Simulation summary

Task: estimate the r2SCAN with HSE06 band edges result for interstitial Zn in Al8SbAs7 in F-43m (an ordered alloy, in the growth that favours it most, with chemical potentials relative to the elements of 0 eV for Zn) (remark: a lower state may be missing; not checked against measurements).
Answer: E$_f$(q = +2, E$_F$ = E$_{VBM}$) 0.28 eV and E$_f$(q = 0, E$_F$ = E$_{VBM}$) 2.31 eV

Task: estimate the r2SCAN with HSE06 band edges result for Re on the Al site in InAlP$_2$ in No. 115 (at the chemical-potential limit giving the lowest formation energy, Δμ(Re) = -0.13 eV, Δμ(Al) = -0.83 eV (elemental references)) (remark: not checked against measurements).
Answer: E$_f$(q = +3, E$_F$ = E$_{VBM}$) 1.76 eV, E$_f$(q = +2, E$_F$ = E$_{VBM}$) 1.38 eV, E$_f$(q = +1, E$_F$ = E$_{VBM}$) 1.70 eV, E$_f$(q = 0, E$_F$ = E$_{VBM}$) 2.48 eV, E$_f$(q = -1, E$_F$ = E$_{VBM}$) 4.30 eV and E$_f$(q = -2, E$_F$ = E$_{VBM}$) 6.70 eV

Q: What does r2SCAN with HSE06 band edges give for Fe on Al's site in rhombohedral LaAlO3 in R-3c (in the growth that favours it most, with chemical potentials relative to the elements of 0 eV for Fe and -4.11 eV for Al) (remark: not converged with the cell's size; not checked against measurements)?
A: The E$_f$(q = -2, E$_F$ = E$_{VBM}$) is 9.82 eV.

Task: estimate the r2SCAN with HSE06 band edges result for Ta on the Zn site in MgZnO$_2$ in No. 26 (atomically ordered alloy, growth limit most favourable to defect formation, tantalum and zinc chemical potentials of -3.13 and 0 eV, respectively, measured from the elements) (remark: the host itself is unstable; the chemical potentials are unsure; not checked against measurements).
Answer: E$_f$(q = +1, E$_F$ = E$_{VBM}$) 0.49 eV